Computed values

Within r2SCAN meta-GGA, Ga on the Al site complexed with Y on the Al site in α-aluminum(III) oxide [R-3c, No. 167] (charge 0, atom: O with 2 Al at 1.83 to 1.85 Å, 1 Ga at 2.04 Å and 1 Y at 2.28 Å, 2.0 Å from the defect) is found to have a ground-state partial charge on oxygen from Bader analysis of -1.56 e and a defect-induced change in the Bader charge on oxygen of 0.12 e. Within r2SCAN meta-GGA, Sn on Hf's site next to Zr on Hf's site in monoclinic HfO2 [P21/c] (charge 0, atom: O with 1 Sn at 2.05 Å, 1 Zr at 2.07 Å and 1 Hf at 2.13 Å, 2.0 Å from the defect) is found to have a ground-state partial charge on oxygen from Bader analysis of -1.29 e and a defect-induced change in the Bader charge on oxygen of 0.00 e. Within r2SCAN meta-GGA, Zr on the La site complexed with an interstitial H atom in hexagonal lanthanum sesquioxide (charge -2) is found to have a QTAIM charge of a single O atom 3.4 Å away from the defect centre of -1.43 e, an O Bader charge (mean of 3 atoms, 3.5 Å from defect centre) of -1.40 e, an O Bader charge (mean of 2 atoms, 4.2 Å from defect centre) of -1.36 e, a QTAIM charge of a single O atom 4.3 Å away from the defect centre of -1.43 e, a La Bader charge (mean of 2 atoms, 4.5 Å from defect centre) of 2.08 e and a La Bader charge (mean of 2 atoms, 4.6 Å from defect centre) of 2.07 e. C on the O site complexed with Y on the Zr site in monoclinic zirconium(IV) oxide (charge -1, on the O site with 4 Zr at 2.15 to 2.27 Å) was studied in r2SCAN meta-GGA, where its QTAIM charge of a single O atom 2.3 Å away from the defect centre equals -1.36 e, its QTAIM charge of a single O atom 2.4 Å away from the defect centre equals -1.36 e, its QTAIM charge of a single Zr atom 2.6 Å away from the defect centre equals 2.48 e, its QTAIM charge of a single Zr atom 2.7 Å away from the defect centre equals 2.51 e, its partial charge q from Bader analysis of one O atom 2.7 Å away from the defect center, the lower in signed value of 2 types there equals -1.32 e and its net Bader charge of one oxygen atom located 2.7 Å from the center of the defect, for the higher-valued of 2 kinds of site there equals -1.16 e.